Simulation summary

TiNb2Si2 (P4/mbm) was studied in PBEsol, where its average volume per atom equals 15.3 Å³ per atom.
Within MACE-MPA-0 (machine-learned potential), HfZr₂O (Cmmm) (on the lattice of HfTi2O) (remark: without LO-TO splitting) is found to have a maximum zone-center phonon frequency (no LO-TO splitting) of 643 cm-1.
Within PET-OMAD-S (machine-learned potential), MoSi5C6 (P3m1) is found to have a Voigt–Reuss–Hill shear modulus of 133.1 GPa, a Young's modulus E in the Hill approximation of 330.8 GPa, a stiffness matrix element C11 of 408.1 GPa, a stiffness matrix element C12 of 119.9 GPa, a stiffness matrix element C13 of 97.26 GPa and a stiffness matrix element C33 of 484.4 GPa.
Within TPSS, Nb3Pd2 (I4/mmm) (+1.5% biaxial strain in the (001) plane) is found to have a density of electronic states g(E) within roughly 0.2 eV on either side of the Fermi level of 0.814 states/eV per atom.
Within r2SCAN+rVV10, TiVGe (I4/mmm) is found to have an enthalpy of formation of -0.66 eV atom⁻¹.
Within r²SCAN, anatase titanium dioxide (+3% shear strain between [100] and [001]) is found to have a total energy per atom referenced to zero strain of 1.622 meV per atom and a shear stress σs of 1.523 GPa.
Within r²SCAN, NiAs-type niobium monosulfide (-1.5% biaxial strain in the (10-10) plane) (remark: without LO-TO splitting) is found to have a maximum zone-center phonon frequency (no LO-TO splitting) of 393 cm-1.
argon (Pm3̄n) (at 1.5 GPa) was studied in LDA, where its average volume per atom equals 26.7 Å³ per atom.
Within HSE06, ordered Ga₀.₂In₀.₈As (Imm2) is found to have a calculated VBM–CBM gap of 0.42 eV. In the lab, Ga0.2In0.8As (alloy, F-43m) shows a band gap of 0.51 eV (film, 300 K, direct, epitaxial single crystal on (100) GaAs, n = 1e17 to 1e18 cm-3, electroreflectance).
Within MACE-MPA-0 (machine-learned potential), antiperovskite Sr₃SnO is found to have a lowest q = 0 optical phonon frequency ν_opt (minus sign if imaginary) of 76.76 cm-1.
Hg₃STeSe (P2₁) was studied in optPBE-vdW, where its calculated VBM–CBM gap equals 0.00 eV.
Within PBEsol, Be₂SnGeAs₄ (I4̄) (+2% biaxial strain in the (001) plane) is found to have an average volume per atom of 21.2 Å³ per atom.